Computed values

compound & case & theory & remark & isotropic hyperfine interaction with the ²⁹Si nucleus [MHz] & ²⁹Si anisotropic hyperfine parameter b (with A∥ = a + 2b) [MHz] \\
\hline
diamond cubic silicon & complex of Ga on a lattice site and Fe in an interstitial position (Ga$_\text{Si}$–Fe$_\text{i}$), charge 0, spin 3/2, about C3v symmetry, nucleus: Si with 1 Ga at 2.33 Å and 3 Si at 2.34 Å, 4.82 Å from the atom with the most spin & r2SCAN on HSE06 geometries & the isotropic part lacks core polarization & -5.56 & -1.02 \\